Computed values

HSE06 gives hexagonal InMo3Se3 (P6_3/m) a calculated bandgap energy of 0.00 eV. Experiment gives InMo3Se3 (P63/m) a band gap of 0 eV (a metal, no gap).
MACE-MPA-0 (machine-learned potential) predicts that orthorhombic Al2GaInSb4 (P222) (remark: doubtful: the cell is unstable against strain in DFT) has a Voigt–Reuss–Hill shear modulus of 11.94 GPa, a VRH Young's modulus of 33.08 GPa and a Poisson's ratio (Hill) of 0.385.
PBEsol predicts that tetragonal ThOSe (P4/nmm) (remark: doubtful) has a ⟨ε_∞⟩ of 8.656 and a static refractive index n(0) averaged over directions of 2.942.
rSCAN gives the neutral phosphorus vacancy (site 5 of 6) in triclinic Ga5InP6 (P1) (24-atom supercell, elemental reference states) (remark: doubtful: it includes the strain energy of another functional's geometry) an E_form of 2.86 eV.
SevenNet-l3i5 (machine-learned potential) gives triclinic Au2Sc4LiNaO8 (P-1) a Voigt–Reuss–Hill shear modulus of 32.17 GPa, a VRH Young's modulus of 87.65 GPa, a highest Gamma-point phonon wavenumber of the calculated cell of 612.1 cm^-1 and a mixing energy relative to NaSc2AuO4 and LiSc2AuO4 in the C2/m structure of 4.658 meV atom⁻¹.
PBE gives a (100) slab of matlockite PbFCl (slab thickness = 8.1 Å) a specific surface energy of 0.24 J/m².
LDA predicts that an antimony atom occupying a germanium lattice site (site 2 of 3) in monoclinic Ti4Ge3Si5 (C2) (1/9 substitution) has a density of states within about 0.4 eV of the Fermi energy of 0.354 states/eV per atom.
PBE gives monoclinic LiSbSeS (Pm) (remark: doubtful: the cell and its end members may not have kept one structure) a mixing energy relative to LiSbS2 and LiSbSe2 in the P21/m structure of 9.276 meV atom⁻¹.
PBE gives the (0001) surface of Ru3Ga (P63/mmc) (6.5 Å film) a density of states within about 0.2 eV of the Fermi energy of 1.270 states/eV per atom.
PBE predicts that rhombohedral Ti2CN (R-3m) (remark: doubtful: it includes the strain energy of another functional's geometry) has a formation enthalpy of -1.38 eV per atom.
LDA predicts that the neutral hafnium vacancy (site 5 of 5) in hexagonal ZrHf9 (P-6m2) (simulation box of 40 atoms) has a density of states within about 0.4 eV of the Fermi energy of 0.956 states/eV per atom.
PBEsol gives a slab model of the (101) surface of CuAl2 (≈10 Å thick, Cu → Pt substitution at the outermost Cu sites) a work function of 4.68 eV.